Compound; Theory; Result
Co(CH2CHCH2)(CO) adsorbed on Si-terminated CoSi2(111); rev-vdW-DF2; "shortest Co–Si bond length between adsorbate and surface 2.30 Å; shortest Co_ads–Co_surf distance 2.45 Å; shortest C–Si bond length between adsorbate and surface 1.92 Å; shortest C–Co bond length between adsorbate and surface 1.94 Å; longest cobalt-carbon bond length in the adsorbate 2.15 Å; maximum C-C bond length within the adsorbate 1.50 Å"
adsorbed CoI2 on Co/Si-terminated CoSi(100); rev-vdW-DF2; "shortest Co–Si bond length between adsorbate and surface 2.18 Å; shortest Co_ads–Co_surf distance 2.54 Å; shortest I–Co bond length between adsorbate and surface 2.56 Å; longest cobalt-iodine bond length in the adsorbate 2.55 Å"